Computed values

HSE06 on r²SCAN geometries gives a Zn atom (bonded to 5 O at 1.91 to 2.27 Å) in InGaZnO4 quenched into the amorphous state at 3 K ps⁻¹ (sample 8, generated by quenching, no defect introduced) (remark: such values missed their lab check; a learned potential made the glass) a quadrupole coupling C_Q of ⁶⁷Zn of 17.3 MHz.